First-principles data

crystal & symmetry & method & remark & net magnetic moment μ [μ_B/atom] & experimental value \\
\hline
Y$_6$MnTe$_2$ & P$\bar{6}$2m, #189 & r2SCAN & - & 0.07 & - \\
Cu$_{3}$Se$_{2}$S & No. 63 & r2SCAN & - & 0.00 & - \\
orthorhombic perovskite CoDyO$_{3}$ & - & r2SCAN+U & 4f moments left out & 0.00 & - \\
MgMn5O8 & I-4m2 & HSE06 & the magnetic order is undecided & 0.36 & - \\
PdV & No. 123 & PBEsol & - & 0.00 & - \\
Zn$_{7}$Nb$_{6}$ & No. 166 & r2SCAN & - & 0.00 & - \\
BiTl$_{2}$Te$_{3}$ & No. 71 & r2SCAN+rVV10 & - & 0.00 & - \\
In$_{5}$IrCa & No. 123 & r2SCAN & - & 0.00 & - \\
Mg$_{2}$CaSi$_{2}$ & No. 123 & r2SCAN & - & 0.00 & - \\
Cu$_{2}$PS$_{4}$ & No. 121 & r2SCAN & - & 0.12 & - \\
Rb$_{2}$Se$_{3}$ & No. 36 & r2SCAN+rVV10 & - & 0.00 & - \\
GdNi2 & Fd-3m & BEEF-vdW & the magnetic order is undecided & 0.00 & saturation moment per atom 2.37 μB (cubic, low temperature, magnetization) \\
AgCsTe$_{2}$ & No. 12 & r2SCAN & - & 0.00 & - \\
Mo$_{2}$TaO$_{6}$ & No. 136 & r2SCAN & - & 0.00 & - \\
LiSrGaN2 & C2/m & r2SCAN & - & 0.00 & - \\
V$_{16}$Se$_{15}$I & No. 8 & r2SCAN & - & 0.00 & - \\